Computed values

## Li2MgHg (Fm-3m)
r2SCAN meta-GGA results
r2SCAN resistivity of a square wire of width 8 nm at 300 K: 20.3 μΩ-cm
phonon-limited resistivity–density product at 300 K: 58.8 μΩ cm g/cm³

## C14 Laves phase ScTc2 (P63/mmc)
r2SCAN meta-GGA results
r2SCAN resistivity of a square wire of width 8 nm at 300 K: 80.5 μΩ-cm

## CsCl-type PdIn
r2SCAN meta-GGA results
r2SCAN resistivity of a square wire of width 8 nm at 300 K: 22.8 μΩ-cm

## Tb2MgNi6Al9 (P6/mmm)
r2SCAN meta-GGA results
r2SCAN resistivity of a square wire of width 8 nm at 300 K: 13.7 μΩ-cm